DFT results

compound & system & theory & density of states within about 0.2 eV of the Fermi energy [states/eV per atom] \\
\hline
InPdTi & (10-10)-oriented slab, approximately 8 Å thick, with Mg on the outermost In sites & optB88-vdW & 0.953 \\